transition-state theory on HSE06-D3(BJ)//r²SCAN+rVV10 gives the reaction HfCp(NMe2)3 → HfCp(NMe2)3* (between the inhibitors; HfCp(NMe2)3 = (cyclopentadienyl)tris(dimethylamido)hafnium) at a full inhibitor layer of 1,3-dimethylimidazol-2-ylidene (bound by IMe + H* → C5H9N2*; 0.8 per nm²) on OH-terminated amorphous HfO2 (6.7 OH nm⁻²) (at a gas pressure of 10 Pa, in a 1.19 nm² simulation cell) (remark: not checked against measurements; from a constrained structure, not a true saddle; one patch of a glass that a learned potential made; the product can fall back, so it assumes a further step that takes 1 s; the top may be a constrained point on the way into the layer; with estimated vibrations) a log10 of the site-normalised net rate (s⁻¹) at 150 °C, parallel reactions not considered of 2.7, a log10 of the site-normalised net rate (s⁻¹) at 250 °C, parallel reactions not considered of -1.5 and a log10 of the site-normalised net rate (s⁻¹) at 350 °C, parallel reactions not considered of -4.3. transition-state theory on r²SCAN+rVV10 predicts that the reaction Hf(MeCp)2Me(OMe) → Hf(MeCp)2(OMe)* + Me* (Hf(MeCp)2Me(OMe) = methoxo(methyl)bis(methylcyclopentadienyl)hafnium) at a full inhibitor layer of aniline (bound by aniline → C6H6N* + ½ H2; 2.7 per nm²), less one molecule per cell, on clean W(110) (at a gas pressure of 10 Pa, in a 1.48 nm² simulation cell) (remark: not checked against measurements; a lower path may exist; a product has no bond to the surface, and might desorb; an unconfirmed saddle; the product can fall back, so it assumes a further step that takes 1 s; with estimated vibrations) has a log10 of the site-normalised net rate (s⁻¹) at 150 °C, parallel reactions not considered of -5.5, a log10 of the site-normalised net rate (s⁻¹) at 250 °C, parallel reactions not considered of -7.8 and a log10 of the site-normalised net rate (s⁻¹) at 350 °C, parallel reactions not considered of -9.3. transition-state theory on r²SCAN+rVV10 gives the reaction Mo(CO)6 → MoC6O6* (in which its C bonds to the surface's N) on clean (100)-oriented TiN surface (at a gas pressure of 10 Pa, in a 1.16 nm² simulation cell) (remark: this method missed its lab check on sticking probabilities; the product can fall back, so it assumes a further step that takes 1 s; with estimated vibrations) a log10 of the site-normalised net rate (s⁻¹) at 150 °C, parallel reactions not considered of -2.9, a log10 of the site-normalised net rate (s⁻¹) at 250 °C, parallel reactions not considered of -2.6, a log10 of the site-normalised net rate (s⁻¹) at 350 °C, parallel reactions not considered of -4.4 and a log10 of the site-normalised net rate (s⁻¹) at 450 °C, parallel reactions not considered of -5.9. transition-state theory on rev-vdW-DF2//r²SCAN+rVV10 gives the reaction Ru(tmm)(CO)3 → Ru(tmm)(CO)2* + CO (Ru(tmm)(CO)3 = tricarbonyl(trimethylenemethane)ruthenium) at a full inhibitor layer of octylphosphonic acid (bound by OctPO3H2 + NH2* → PC8H18O3* + NH3; 4.3 per nm²), less one molecule per cell, on amorphous Si3N4 with surface densities of 4.3 NH2 and 4.3 NH per nm² (at a gas pressure of 10 Pa, in a 1.16 nm² simulation cell) (remark: not checked against measurements; a lower path may exist; a structure isn't fully relaxed; energies may be too low, as the slab itself rearranged; from a constrained structure, not a true saddle; its edge-sharing tetrahedra may be unusually reactive; one patch of a glass that a learned potential made; the final products' energy is unknown; the reference layer relaxed to a lower form; the slab has a lower form; with estimated vibrations) a log10 of the site-normalised net rate (s⁻¹) at 150 °C, parallel reactions not considered of -75.9, a log10 of the site-normalised net rate (s⁻¹) at 250 °C, parallel reactions not considered of -61.5 and a log10 of the site-normalised net rate (s⁻¹) at 350 °C, parallel reactions not considered of -51.6. transition-state theory on r²SCAN+rVV10 gives the reaction Cu(hfac)2 → Cu(hfac)* + hfac* (Cu(hfac)2 = bis(hexafluoroacetylacetonato)copper) on clean Ru(0001) (at a gas pressure of 10 Pa, in a 1.57 nm² simulation cell) (remark: this method missed its lab check on sticking probabilities; a higher saddle may lie on the way; an unconfirmed saddle; crowded by its periodic images; the adsorbed molecule has a nearly broken bond; the product can fall back, so it assumes a further step that takes 1 s; with estimated vibrations) a log10 of the site-normalised net rate (s⁻¹) at 150 °C, parallel reactions not considered of -8.0, a log10 of the site-normalised net rate (s⁻¹) at 250 °C, parallel reactions not considered of -6.2, a log10 of the site-normalised net rate (s⁻¹) at 350 °C, parallel reactions not considered of -5.0 and a log10 of the site-normalised net rate (s⁻¹) at 450 °C, parallel reactions not considered of -4.1. transition-state theory on ωB97M-V//r²SCAN+rVV10 gives the reaction O-[C3H9Si]* + ZrCp(NMe2)3 → O-Zr(C5H5)(NMe2)2* + [C3H9Si]NMe2 (ZrCp(NMe2)3 = (cyclopentadienyl)tris(dimethylamido)zirconium) at a full inhibitor layer of (dimethylamino)trimethylsilane (bound by SiMe3(NMe2) + H* → SiC3H9* + C2H7N; 2.8 per nm²), less one molecule per cell, on OH-terminated amorphous SiO2 (4.1 OH nm⁻²) (at a gas pressure of 10 Pa, in a 1.45 nm² simulation cell) (remark: not checked against measurements; a higher saddle may lie on the way; a spectator ligand has slipped on or left its metal; from a constrained structure, not a true saddle; one patch of a glass that a learned potential made; the slab has a lower form; with estimated vibrations) a log10 of the site-normalised net rate (s⁻¹) at 150 °C, parallel reactions not considered of -25.5, a log10 of the site-normalised net rate (s⁻¹) at 250 °C, parallel reactions not considered of -21.3 and a log10 of the site-normalised net rate (s⁻¹) at 350 °C, parallel reactions not considered of -18.4. transition-state theory on r²SCAN+rVV10 predicts that the reaction C3H9Si* → CH3* + C2H6Si* at a full inhibitor layer of chlorotrimethylsilane (bound by SiMe3Cl → SiC3H9* + Cl*; 2.0 per nm²) on bare Mo(110) (1.54 nm² cell) (remark: this method missed its lab check on layers' densities and losses; faster ways of decomposing weren't searched; the product can fall back, so it assumes a further step that takes 1 s; the products may lie far above their lowest places; with estimated vibrations) has a log10 of the site-normalised net rate (s⁻¹) at 150 °C, parallel reactions not considered of -0.7, a log10 of the site-normalised net rate (s⁻¹) at 250 °C, parallel reactions not considered of -0.7, a log10 of the site-normalised net rate (s⁻¹) at 350 °C, parallel reactions not considered of -0.6 and a log10 of the site-normalised net rate (s⁻¹) at 450 °C, parallel reactions not considered of -0.6. transition-state theory on r²SCAN+rVV10 gives the reaction Hf(NMe2)4 → Hf(NMe2)3* + NMe2* (Hf(NMe2)4 = tetrakis(dimethylamido)hafnium) at a full inhibitor layer of aniline (bound by aniline → C6H6N* + ½ H2; 3.7 per nm²) on clean Cu(110) (at a gas pressure of 10 Pa, in a 1.08 nm² simulation cell) (remark: not checked against measurements; an unconfirmed saddle; the product can fall back, so it assumes a further step that takes 1 s; with estimated vibrations) a log10 of the site-normalised net rate (s⁻¹) at 150 °C, parallel reactions not considered of -25.1, a log10 of the site-normalised net rate (s⁻¹) at 250 °C, parallel reactions not considered of -23.6 and a log10 of the site-normalised net rate (s⁻¹) at 350 °C, parallel reactions not considered of -22.8.